Calculated properties

Q: What does PBEsol+DMFT give for a Ni_Co center (site 4 of 4) in trigonal Co2Ir [No. 164] (x_Ni = 12.5%) (remark: not the ground state)?
A: The largest paramagnetic-state d-shell local moment at long times is 0.974 μB and the largest instantaneous d-shell moment m_inst is 1.680 μB.

Task: estimate the r²SCAN result for a neutral Sc_i center in orthorhombic AlGaN3Sc [No. 36] (24 atoms/cell).
Answer: greatest distance moved by any host atom 0.916 angstrom

Q: What does MACE-MPA-0 (machine-learned potential) give for FeCo3B2 [Fmm2]?
A: The V/N is 8.7 Å³/atom.

Task: estimate the r²SCAN result for rhombohedral F2HLi [No. 166].
Answer: E_f -2.49 eV/atom
As measured, F2HLi (R-3m) has a formation enthalpy of -945.3 kJ/mol (298 K).

Q: What does DFT-LDA give for Ru substituting for Co (site 3 of 4) in Rh3Co4 [R3m] (25% Ru)?
A: The D(E) averaged from about 0.4 eV below to about 0.4 eV above E_F is 1.545 states/eV per atom, the spin polarisation in the vicinity of the Fermi level is -10.26 %, the net spin magnetization integrated over the cell is 4.816 μB and the maximum spin magnetic moment on a single atom is 1.622 μB.

Task: estimate the SCAN+rVV10 result for a Cr_W center in orthorhombic MoS2Se2W [No. 31] (1-in-4 replacement) (remark: doubtful: it includes the strain energy of another functional's geometry).
Answer: substitution energy 0.69 eV

Task: estimate the HSE result for a neutral Va_Ge center in monoclinic AsGeW [No. 12] (vs. pure elements, 36 atoms/cell) (remark: doubtful: it includes the strain energy of another functional's geometry).
Answer: formation energy E_f 3.48 eV

Task: estimate the r2SCAN+D3(BJ)-ATM result for the (11-20) surface of MgYPt4Al2 [R-3m] (10.7 Å film).
Answer: D(E) averaged from about 0.2 eV below to about 0.2 eV above E_F 0.403 states/eV per atom

Task: estimate the r²SCAN result for monoclinic Au2Ge2Sr3 [No. 12].
Answer: shortest interatomic distance 2.554 angstrom

Q: What does MACE-MPA-0 (machine-learned potential) give for tetragonal GeHfTi [No. 139]?
A: The elastic stiffness coefficient c44 is 83.90 GPa and the Poisson's ratio (Hill) is 0.286.

Task: estimate the HSE result for hexagonal CuInSc [No. 194].
Answer: D(E) averaged from about 0.4 eV below to about 0.4 eV above E_F 0.518 states/eV per atom

Task: estimate the HSE result for a Zr_In center in hexagonal InNi3 (1-in-6 replacement).
Answer: D(E) averaged from about 0.4 eV below to about 0.4 eV above E_F 0.378 states/eV per atom, spin polarisation in the vicinity of the Fermi level -17.49 % and maximum spin magnetic moment on a single atom 0.662 μB

Q: What does GGA-PBEsol give for AlInN2 [P4/mmm]?
A: The Debye temperature derived from elastic moduli is 682.2 K.

Task: estimate the HSE result for monoclinic As2In6P4SbSn [No. 5] (intermediate defect pair).
Answer: calculated energy gap between occupied and unoccupied states 0.000 eV

Q: What does MS-PBEl give for a Se_S center in tetragonal PtRh2S4 [No. 141] (1-in-16 replacement)?
A: The D(E) averaged from about 0.4 eV below to about 0.4 eV above E_F is 0.510 states/eV per atom.

Q: What does DFT-LDA give for a tetragonal O6ScTaZr(1 0 0) slab [No. 102] (thickness t = 9.6 Å)?
A: The ionisation energy is 7.95 eV.

Q: What does PET-OMat-S (machine-learned potential) give for TlInSe [C2/m]?
A: The B_0 is 21 GPa.

Q: What does optPBE-vdW give for orthorhombic CoFe4GeMn6 [No. 38]?
A: The D(E) averaged from about 0.4 eV below to about 0.4 eV above E_F is 1.194 states/eV per atom, the spin polarisation in the vicinity of the Fermi level is 41.29 % and the maximum spin magnetic moment on a single atom is 1.931 μB.

Q: What does r²SCAN give for tetragonal Ag2AuTe4V [No. 111]?
A: The strong-absorption edge at α = 10 × 10⁴ cm⁻¹ is 1.315 eV, the reflectivity R(λ = 589 nm) is 33.40 %, the n(589 nm) is 2.455, the optical extinction coefficient at a wavelength of 589 nm is 1.676, the n(193 nm) is 1.946 and the optical extinction coefficient at a wavelength of 193 nm is 1.638.

Q: What does HISS give for a cubic FeMn2Sn(1 1 0) slab [No. 216] (thickness t = 8.4 Å)?
A: The magnetic moment is 2.82 μB per atom.

Q: What does HSE12 give for rhombohedral Ga3InSe2Te2 [No. 160]?
A: The calculated largest E_g near the Fermi energy is 1.145 eV and the calculated energy gap between occupied and unoccupied states is 1.145 eV.

Task: estimate the HSE result for monoclinic K3NbO2SSe [No. 8].
Answer: calculated band gap 3.99 eV

Task: estimate the HSE result for a Si_N center in triclinic La5NO2S4 [No. 2] (1-in-4 replacement).
Answer: a 4.152 angstrom, b 8.210 angstrom, c-axis lattice parameter 16.68 angstrom, ⟨d⟩ from the doped site to its 4 NNs 2.748 angstrom and relative change in volume per atom 2.356 %

Task: estimate the r²SCAN result for Ga8Al2N4As3P3 [Pm].
Answer: D(E) averaged from about 0.4 eV below to about 0.4 eV above E_F 0.070 states/eV per atom and ΔE_mix vs. R3m Ga4AlN2P3 and R3m Ga4AlN2As3 4.148 meV atom⁻¹

Task: estimate the rVV10 result for Ta4Se7S [Cm].
Answer: theoretical density 8.001 g cm⁻³, nearest-neighbor distance averaged over all atoms 2.596 angstrom, a 25.50 angstrom, b 3.511 angstrom, c-axis lattice parameter 6.084 angstrom and lattice parameter β (conventional cell) 94.15 degrees

Task: estimate the r2SCAN+D3(BJ) result for a C_Se center in skippenite (Bi2Se2Te) (1-in-14 replacement).
Answer: a 4.206 angstrom, c-axis lattice parameter 29.63 angstrom, ⟨d⟩ from the doped site to its 3 NNs 2.334 angstrom and relative change in volume per atom -2.001 %

Q: What does HSE give for the (100) surface of KInTe2 [I4/mcm] (12.8 Å film)?
A: The calculated band gap is 2.15 eV.

Task: estimate the r2SCAN+SOC result for a Hf_Sc center (site 2 of 3) in monoclinic C5Sc8 [No. 12] (1-in-16 replacement).
Answer: D(E) averaged from about 0.4 eV below to about 0.4 eV above E_F 0.554 states/eV per atom

Task: estimate the GGA-PBEsol result for a trigonal Al2H2Sr(11-20) slab [No. 164] (thickness t = 11.3 Å).
Answer: vertical distance between the film's topmost and bottommost nuclei 9.141 angstrom and shortest interatomic distance 1.720 angstrom

Q: What does GGA-PBEsol give for monoclinic C3CoN2PSr3 [No. 6]?
A: The hole eff. mass (directional harmonic avg.) is 2.298 m₀.

Task: estimate the PET-OMat-S (machine-learned potential) result for monoclinic AgNiZn4 [No. 12] (remark: without LO-TO splitting).
Answer: highest phonon wavenumber at q = 0 (without LO–TO splitting) 220 cm⁻¹

Task: estimate the HISS result for a sheet of monoclinic In2SSe2 [No. 12] (layer count 2).
Answer: calculated min. direct gap 2.600 eV and hole eff. mass (directional harmonic avg.) 0.319 m₀